Calculations on a freestanding 0.73-nm-thick (111)-oriented thin film of CoAl [Pm-3m, cubic] (9 atomic planes thick, aluminum outermost on each side) with RPBE on rescaled PBEsol geometries (remark: this method missed its lab check on elements' work functions) yield a work function of 4.46 eV.
With rev-vdW-DF2, we obtain for Si-terminated Mo$_{3}$Si(110) with an adlayer of CHC (1.35 nm² surface supercell) (remark: the surface itself rearranges) a work function (7.4 per nm²) of 4.14 eV, a mean Bader charge per adsorbate (7.4 per nm²) of -1.97 e, a work function (8.1 per nm²) of 4.04 eV, a mean Bader charge per adsorbate (8.1 per nm²) of -1.88 e, a work function (8.9 per nm²) of 3.87 eV and a mean Bader charge per adsorbate (8.9 per nm²) of -1.77 e.
Calculations on atomic Cl adlayer on Co/Si-terminated CoSi(100) (1.17 nm² surface supercell) with rev-vdW-DF2 (remark: the surface itself rearranges) yield a work function (8.5 per nm²) of 5.66 eV, a mean Bader charge per adsorbate (8.5 per nm²) of -0.62 e, a work function (10.2 per nm²) of 5.54 eV, a mean Bader charge per adsorbate (10.2 per nm²) of -0.59 e, a work function (11.1 per nm²) of 5.80 eV and a mean Bader charge per adsorbate (11.1 per nm²) of -0.57 e.
With r2SCAN+rVV10, we obtain for initially bare Al(100), after adsorbing 6.3 Cl per nm² (1.27 nm² cell) (remark: a rebuilt layer, which a real surface needn't reach; this method missed its lab check on level shifts) a work function of 5.44 eV and a change in work function from the unmodified surface of 1.02 eV.